CuS (P42/mmc)
functional: DFT-PBE
DOS near EF (about ±0.2 eV): 0.399 states/eV per atom
Fermi-surface average of vF: 6.103 10⁵ m/s

ordered NiSi0.25Ge0.75 (Pm, #6), (010) biaxial strain, ε = -2.25%
functional: DFT-PBE
DOS near EF (about ±0.2 eV): 0.264 states/eV per atom